At the r2SCAN level, an O atom (bonded to 3 In and 1 Zn; 2.59 Å from the defect) at interstitial H (charge -1; as H on metal; nearest metals In at 1.9 Å, In at 2.0 Å, In at 2.7 Å, In at 2.9 Å and In at 3.5 Å) in amorphous In-Ga-Zn oxide (In:Ga:Zn = 4:1:1) (remark: such values missed their lab check; a learned potential made the glass; usually not the lowest form at this charge) shows a quadrupole coupling C_Q of ¹⁷O of -1.71 MHz and a field-gradient asymmetry η of 0.36.
According to r2SCAN+rVV10, a polar Pca2_1 Hf0.5Zr0.5O2(001) slab between the (110) faces of two molybdenum electrodes shorted together (8 cation planes thick, ordered alloy, bcc Mo strained to the oxide's in-plane lattice, abrupt single-domain model, P relative to fluorite (cubic), top Mo electrode with its interface plane replaced by Pt, P toward the top interface) (remark: not checked against measurements) has a mean out-of-plane polar cation-anion offset in the bulk of 0.29 Å.
At the rev-vdW-DF2//r2SCAN+rVV10 level, the reaction N2H4(g) + C2H5* → N2H3* + C2H6(g) (exchange with a surface group; the molecule's H atom bonds to the surface group's C atom, and the rest of the molecule stays on the surface) at a surface Ga atom on otherwise adsorbate-free GaN(11-20) surface (neighbouring N atom carrying H, lateral cell area 1.14 nm²) (remark: not checked against measurements) shows an activation barrier (from the adsorbed state) of 1.61 eV, a transition-state energy (relative to the separated reactants) of -0.32 eV and a reverse barrier (from the adsorbed products) of 0.52 eV.
According to PBEsol on r2SCAN+rVV10 geometries, (Zn, Ta) co-doped CaTiO3 perovskite (1 Zn and 2 Ta on Ti sites per 8 f.u.) (lowest-energy configuration found, zero stress, space group P1, pseudocubic axes with a ≤ b ≤ c) (remark: not checked against measurements) has a mean Born effective charge of Zn along a of 2.79 e, a mean Born effective charge of Zn along b of 2.80 e, a mean Born effective charge of Zn along c of 2.94 e, a mean Born effective charge of Ta along a of 6.86 e, a mean Born effective charge of Ta along b of 6.90 e and a mean Born effective charge of Ta along c of 7.71 e.
According to r2SCAN, a Zn atom (bonded to 4 O; 3.07 Å from the defect) at interstitial H (charge +1; as a hydroxyl; nearest metals Zn at 2.3 Å, Ga at 2.4 Å, Zn at 2.5 Å, Ga at 2.6 Å and Zn at 3.1 Å) in amorphous mixed oxide of indium, gallium and zinc in the atomic proportions 1:1:4 (remark: not checked against measurements; a learned potential made the glass; includes a lasting rearrangement of the glass; without the cell's charged background, about 0.2 eV higher per unit of positive charge; with the core hole its sign may differ) has an initial-state Zn 1s binding-energy shift (relative to its element's mean in the defect-free film) of -0.02 eV and an initial-state Zn 1s binding-energy shift (relative to the same atom without the defect) of -0.08 eV.
At the r2SCAN on HSE06 geometries level, Zr-site Y in ZrSiO4 (#141) (charge +1, spin 1, about C1 symmetry, nucleus: Zr with 8 O at 2.06 to 2.31 Å, 7.08 Å from the atom with the most spin) shows a quadrupole coupling eQVzz/h of ⁹¹Zr of -23.5 MHz and a net spin on the atom (in its Voronoi cell) of -0.013 electrons.
According to ωB97X-D3(BJ), an intermediate of the gas-phase protolysis Rh(CH2CHCH2)(CO)2 + PH3 → Rh(PH2)(CO)2 + CH3CHCH2 (singlet, whose only reacting bonds are the old Rh-C and the new Rh-P) has an entropy at 298 K and 1 bar relative to the separated reactants of -150.0 J/(mol K), a Rh-H distance (additional bond between the two reactants) of 1.56 Å, a Rh-H Mayer bond order (additional bond between the two reactants) of 0.81 and a total Hirshfeld charge on the first reactant's atoms of 0.26 e.
According to r2SCAN+rVV10, the reaction O-GaEt2* + H → O-GaEt(CH2CH2)* + H2 (hydrogen abstraction by a radical; following O-H* + GaEt3 → O-GaEt2* + C2H6; the grafted Ga is bonded to one O and one OH of the surface) on SiO2(101) (α-cristobalite, 4.9 single silanols/nm²) (1.63 nm² supercell) (remark: not checked against measurements; no other adsorption site was searched) has an adsorption energy before reaction (negative if bound) of -0.03 eV.
At the HSE06-D3//r2SCAN+rVV10 level, MoO2Cl2 on the fully Ge–Cl terminated Ge(111) surface (adsorbed without dissociation, 0.80/nm²) (remark: not checked against measurements) shows an adsorption energy (negative if bound) of -0.40 eV.
At the DD-RSH-CAM level, Sn-site Ga in alpha-SnO (#129) (remark: an unsure finite-size correction; may be too deep; a charge may not be stable; the host's gap may be too wide; this method missed its lab check) shows a transition level above valence band (0/-1) of 0.27 eV.
According to r2SCAN with HSE06 band edges, the Pt interstitial in hafnon (HfSiO4) (remark: a lower state may be missing; a charge may not be stable) has a zero phonon line (electron capture at charge +1) of 4.30 eV, a relaxation energy (electron capture at charge +1) of 1.60 eV, a mean phonon energy (electron capture at charge +1) of 62 meV, a lower bound on the Huang Rhys factor (electron capture at charge +1) of 25.8, a classical barrier to nonradiative capture (electron capture at charge +1) of 1.14 eV and an emission width at 300 K (electron capture at charge +1) of 0.81 eV.
At the PBEsol ΔSCF on r2SCAN+rVV10 geometries level, a C atom (bonded to H, 2 C and Hf; one of 5 alike) of intact adsorbed HfCp(NMe2)3 on bare Cu(100) surface (adsorption density 0.99 nm⁻²) (remark: its lab check passed, but had no case like this; the hole is probably overscreened in this small cell; a charge-transfer final state, so the main line may lie higher) shows a core-level C 1s binding energy (from the Fermi level, calibrated to one measured line) of 285.45 eV.
At the r2SCAN level, the O interstitial complexed with the F interstitial in zinc-blende SiGe (an ordered alloy, charge +1, Cs symmetry, local vibrational mode: the 4th highest of 5, in a phonon gap) shows a share of the mode's kinetic energy (on the defect's O) of 0.02 and an angle of the motion from a ⟨111⟩ direction (for the defect's F) of 11 degrees.
At the PBE0-D3(BJ)//ωB97X-D3(BJ) level, the pre-reaction complex of the gas-phase oxidative addition Mo(C6H6)(CO)2 + CH3OH → MoH(C6H6)(CH3O)(CO)2 (multiplicity = 1) (remark: not checked against measurements) shows an enthalpy at 298 K relative to the separated reactants of -85.1 kJ/mol.
According to r2SCAN with semicore states, an O atom (bonded to 3 Ga at 1.86 to 1.88 Å) (the 2nd highest in coupling of 3 such) in amorphous indium gallium oxide with an atomic In:Ga ratio of 1:5 (defect-free, melt-quenched sample 4) (remark: such values missed their lab check; a learned potential made the glass) has a quadrupole coupling C_Q of ¹⁷O of 6.23 MHz.
According to r2SCAN molecular dynamics, one impact of a neutral 50 eV Ar atom on Si(100)-(2×1):Br with one Br per dimer Si atom (normal incidence, impact parameter 0.93 Å to Br (2.1 Å above the top) and 0.70 Å to Si (at the top), slab at 0 K, depths below the host's highest atom, negative above it) (remark: one trajectory, not a mean) has a distance from the projectile to its nearest atom (at 0.8 fs) of 3.84 Å, a distance from the projectile to its nearest atom (at 5 fs) of 3.21 Å, a distance from the projectile to its nearest atom (at 9.2 fs) of 2.59 Å, a distance from the projectile to its nearest atom (at 13.5 fs) of 2.01 Å, a distance from the projectile to its nearest atom (at 18.2 fs) of 1.56 Å and a distance from the projectile to its nearest atom (at 20.4 fs) of 1.50 Å.
At the PBE0-D3(BJ)/SMD//B3LYP-D4 level, the aqueous oxidation of the Si-Si bond of SiF3-SiF3 (a cluster model of silicon) by H2O2 (3 further explicit waters, etchant at 1 mol/L, multistep oxidation) (remark: this method missed its lab check; no saddle was found, so a constrained structure stands in for it) shows a Gibbs energy of the sixth transition state relative to the separated reactants (Si-O breaks, 25 °C) of 7.0 kJ/mol.
At the rev-vdW-DF2 level, atomic H on Cp-precovered Ru(10-15) (1.8 Cp/nm²) (surface cell area 1.69 nm²) (remark: this method missed its lab check on clean surfaces) shows a formation energy (against H2(g)) of -0.64 eV.
According to PBEsol, CsCl-type RuAl, Σ3 (111)[1-10] symmetric tilt GB (28-site bicrystal, 4.2 Å wide at its narrowest, GBs every 12 Å, 450 eV basis cutoff, strained along the GB normal at 0 K with lateral lattice constants fixed, ε = 0 at the pristine bicrystal length, positive = tensile) has a normal stress (at 18% strain) of 29.5 GPa and a normal stress (at 18.75% strain) of 29.6 GPa.
At the TASK level, interstitial H near the interface of HfO2/SiO2 on Si0.75Ge0.25(001) strained to Si (0.3 Å into the amorphous SiO2 from interface 4, the lower (001) face of Si0.75Ge0.25 against SiO2, bonded to 1 O at charge +1, bonded to 1 Si at charge -1) (remark: one site in one model; a metastable level in HSE06; its rebonding leaves an atom further out short of a bond; its depth differs with its charge; the same calculation in HSE06 missed its lab check) shows a transition level above valence band of Si0.75Ge0.25 (+1/0) of 0.63 eV.
At the r2SCAN level, a vacancy on the Ge sublattice complexed with Ge-site P in α-quartz GeO2 (in the q = -1 charge state) shows a Bader charge of O (one atom 4.0 Å from the defect's centre) of -1.42 e, a Bader charge of O (one atom 4.1 Å from the defect's centre) of -1.25 e, a Bader charge of Ge (one atom 4.1 Å from the defect's centre) of 2.56 e, a Bader charge of Ge (one atom 4.6 Å from the defect's centre) of 2.53 e, a Bader charge of O (one atom 4.7 Å from the defect's centre) of -1.28 e and a Bader charge of Ge (one atom 5.0 Å from the defect's centre) of 2.52 e.
According to r2SCAN, the H interstitial complexed with Te-site Cl in sphalerite ZnTe (charge 0, C2v symmetry, local vibrational mode: the 2nd highest of 4, a bend or wag of H across its bonds to Zn and Zn) has a harmonic wavenumber of 701 cm-1, a harmonic wavenumber (64-site cell, one k-point) of 728 cm-1, a harmonic wavenumber (D in place of the defect's H) of 502 cm-1 and a harmonic wavenumber (³⁷Cl in place of ³⁵Cl at the defect's Cl) of 701 cm-1.
According to rev-vdW-DF2, Si2H6* → SiH3SiH2* + H* on acac-precovered Mo(110) (2.3 acac/nm²) (1.75 nm² cell, acac: acetylacetonate) (remark: the layer has a lower arrangement that the search missed; further bonds break past the saddle) has a Si-H distance in the transition state (breaking bond) of 2.02 Å, a magnitude of the transition state's imaginary frequency (rigid slab) of 414 cm-1, a net Bader charge on the adsorbate in the transition state of -0.74 e and a zero-point correction to the forward barrier of -0.05 eV.
According to DD-r2SCAN, F on S's site in 2H-MoS2 (P63/mmc) (net spin 0 μB at charge +1 and 1 μB at charge 0) has a mass-weighted displacement ΔQ between the charge states (+1/0) of 2.29 amu^½ Å and a largest displacement of an atom between the charge states (+1/0) of 0.30 Å.